Computed values

## aluminum nitride (AlN) (space group P6$_{3}$mc), ordered alloy with Cd substituting for 1 of 8 Al atoms, WZ structure, P3m1 Al$_{7}$CdN$_{8}$ cell, charge state q = 0, tension ∥ [0001], other σ$_{ij}$ = 0
r2SCAN meta-GGA results
length of the most stretched Al–N bond at 0% tensile strain: 1.935 Å
length of the most stretched Al–N bond at 1% tensile strain: 1.947 Å
length of the most stretched Al–N bond at 2.5% tensile strain: 1.967 Å
length of the most stretched Al–N bond at 5% tensile strain: 2.012 Å
length of the most stretched Al–N bond at 7.5% tensile strain: 2.066 Å
length of the most stretched Al–N bond at 10% tensile strain: 2.139 Å